First-principles data

Formula & Method & Remark & Result \\
\hline
gas-phase reaction [AlMe2(OEt)]2 → 2 AlMe2(OEt) & r2SCAN-D4//PBE0-D3(BJ) & not checked against measurements & ΔH$_{diss}$ at 298 K 251.2 kJ/mol \\
gas-phase reaction [In(OSiMe3)3]2 → 2 In(OSiMe3)3 & r2SCAN-D4//PBE0-D3(BJ) & not checked against measurements & ΔH$_{diss}$ at 298 K 257.3 kJ/mol \\
gas-phase reaction [AlMe2(NH2)]2 → 2 AlMe2(NH2) & ωB97M-V//PBE0-D3(BJ) & not checked against measurements & ΔH$_{diss}$ at 298 K 231.3 kJ/mol; reaction Gibbs energy, Δ$_{r}$G, at T = 298 K and p = 1 bar 170 kJ/mol; reaction Gibbs energy, Δ$_{r}$G, at T = 500 K and p = 1 bar 129 kJ/mol; reaction Gibbs energy, Δ$_{r}$G, at T = 700 K and p = 1 bar 89 kJ/mol \\
gas-phase reaction Sc2Cp4Cl2 → 2 ScCp2Cl & PBE0-D3(BJ) & not checked against measurements & heat of dissociation at 298 K 157.4 kJ/mol; ΔS$_{rxn}$ (298 K, 1 bar) 231 J/(mol K) \\
gas-phase reaction [InH2(NEtMe)]2 → 2 InH2(NEtMe) & PBE0-D3(BJ) & not checked against measurements & ΔH$_{diss}$ at 298 K 192.5 kJ/mol; ΔS$_{rxn}$ at 298 K and 1 bar 201 J/(mol K) \\
the gas-phase reaction [InH]2 → 2 InH & ωB97M-V//PBE0-D3(BJ) & not checked against measurements & ΔH$_{diss}$ at 298 K 108.0 kJ/mol; reaction Gibbs energy, Δ$_{r}$G, at T = 298 K and p = 1 bar 71 kJ/mol; reaction Gibbs energy, Δ$_{r}$G, at T = 500 K and p = 1 bar 46 kJ/mol; reaction Gibbs energy, Δ$_{r}$G, at T = 700 K and p = 1 bar 22 kJ/mol \\
the gas-phase reaction [Li(OiPr)]2 → 2 Li(OiPr) & ωB97M-V//PBE0-D3(BJ) & not checked against measurements & ΔH$_{diss}$ at 298 K 236.3 kJ/mol; reaction Gibbs energy, Δ$_{r}$G, at T = 298 K and p = 1 bar 185 kJ/mol; reaction Gibbs energy, Δ$_{r}$G, at T = 500 K and p = 1 bar 146 kJ/mol; reaction Gibbs energy, Δ$_{r}$G, at T = 700 K and p = 1 bar 107 kJ/mol \\
the gas-phase reaction [Cu(OH)]2 → 2 Cu(OH) & ωB97M(2)//PBE0-D3(BJ) & not checked against measurements & ΔH$_{diss}$ at 298 K 212.0 kJ/mol \\
gas-phase reaction [ScMe3]2 → 2 ScMe3 & r2SCAN-D4//PBE0-D3(BJ) & not checked against measurements & ΔH$_{diss}$ at 298 K 218.2 kJ/mol \\
gas-phase reaction [AlCl2(NEt2)]2 → 2 AlCl2(NEt2) & ωB97M(2)//PBE0-D3(BJ) & not checked against measurements & ΔH$_{diss}$ at 298 K 278.0 kJ/mol \\
gas-phase reaction [Ga(NHMe)3]2 → 2 Ga(NHMe)3 & PBE0-D3(BJ) & not checked against measurements & ΔH$_{diss}$ at 298 K 165.6 kJ/mol; ΔS$_{rxn}$ at 298 K and 1 bar 225 J/(mol K) \\
gas-phase reaction [In(NEt2)]2 → 2 In(NEt2) & r2SCAN-D4//PBE0-D3(BJ) & not checked against measurements & ΔH$_{diss}$ at 298 K 102.6 kJ/mol \\
gas-phase reaction [Ge(OiPr)2]2 → 2 Ge(OiPr)2 & ωB97M-V//PBE0-D3(BJ) & not checked against measurements & ΔH$_{diss}$ at 298 K 109.9 kJ/mol; reaction Gibbs energy, Δ$_{r}$G, at T = 298 K and p = 1 bar 42 kJ/mol; reaction Gibbs energy, Δ$_{r}$G, at T = 500 K and p = 1 bar -5 kJ/mol; reaction Gibbs energy, Δ$_{r}$G, at T = 700 K and p = 1 bar -50 kJ/mol \\
the gas-phase reaction [V(OMe)4]2 → 2 V(OMe)4 & PBE0-D3(BJ) & not checked against measurements; a ground state's spin is unsure & ΔH$_{diss}$ at 298 K 96.6 kJ/mol; ΔS$_{rxn}$ at 298 K and 1 bar 245 J/(mol K) \\
the gas-phase reaction [YMe3]2 → 2 YMe3 & CCSD(T)//PBE0-D3(BJ) & not checked against measurements & ΔH$_{diss}$ at 298 K 236.4 kJ/mol \\
gas-phase reaction [Ba(OtBu)2]2 → 2 Ba(OtBu)2 & PBE0-D3(BJ) & not checked against measurements & ΔH$_{diss}$ at 298 K 210.8 kJ/mol; ΔS$_{rxn}$ at 298 K and 1 bar 245 J/(mol K) \\